Calculated properties

| Crystal | Space group | System | Theory | Remark | Result |
|---|---|---|---|---|---|
| ordered Zr0.25Ti0.75Si0.75Ge0.25 | Pm, monoclinic | (001) in-plane biaxial strain of -2.25%, no out-of-plane cell relaxation | DFT (PBE) | - | mean distance to the nearest neighbour 2.499 Å; shortest distance from Ge to its first shell of neighbours 2.472 Å; longest distance from Ge to its first shell of neighbours 2.798 Å |
| NiPtSi4 | R-3m, rhombohedral | pressure: 2.5 GPa | DFT-LDA | - | density of states within about 0.2 eV of the Fermi level 0.322 states/eV per atom |
| ScAlN2 | P4/mmm | - | WC+SOC | - | calculated band gap 0.6 eV |
| ordered Cd0.25Hg0.5Zn0.25Te | Pmm2, orthorhombic | - | rev-vdW-DF2 | - | formation energy -0.2 eV per atom |
| ordered Ga0.6Al0.4As0.6Sb0.4 | I-4m2, tetragonal | pressure: 1.5 GPa | DFT (PBE) | - | volume 26 Å³ per atom |
| CdY2S4 thiospinel | - | - | DFT-LDA | - | mean electron effective mass 0.21 electron masses |
| Sn3PbGe4Si4 | Cm | +1% uniaxial strain along [010] | rev-vdW-DF2 | - | calculated band gap 0.0 eV |
| ZnPbTe2 | R-3m, rhombohedral | pressure: 3 GPa | DFT (PBEsol) | - | volume 26 Å³ per atom |
| Al3Ga3As2PSb3 | P31m, trigonal | ordered P31m structure with 33% unlike-atom pairs | DFT-LDA | doubtful: it includes the strain energy of another functional's geometry | energy relative to the P31m order with 67% unlike pairs 1.911 meV/atom |
| ReNbS4 | P-6m2, hexagonal | - | PBE+D3(BJ) | - | density of states within about 0.2 eV of the Fermi level 0.763 states/eV per atom |
| rock salt tin antimonide | Fm-3m, cubic | - | LDA (VWN) | - | density of states within about 0.2 eV of the Fermi level 0.451 states/eV per atom; mean Fermi velocity 13.49 10⁵ m/s |
| TaNbCN | P3m1 | -3.6% biaxial strain in the (10-10) plane, other dimensions held | PET-MAD-S 1.6 (machine-learned potential) | without LO-TO splitting | highest zone-center phonon frequency 765 cm⁻¹ |
| Nb2MoCN2 | P-6m2, hexagonal | - | DFT (PBE) | doubtful: it includes the strain energy of another functional's geometry | formation energy -0.6 eV per atom |
| HfBaSe2 | R3m, rhombohedral | - | DFT (PBEsol) | - | volume 34 Å³ per atom |
| ZrGeSiO6 | P2, monoclinic | - | DFT (PBEsol) | - | volume 18 Å³ per atom |
| Co3LaB4O12 | R32, rhombohedral | +2% (0001) biaxial strain | DFT (PBEsol) | - | hole mass (harmonic mean over directions) 2.130 m_e; energy relative to the unstrained cell 9.186 meV/atom; mean in-plane stress, positive in tension 8.190 GPa |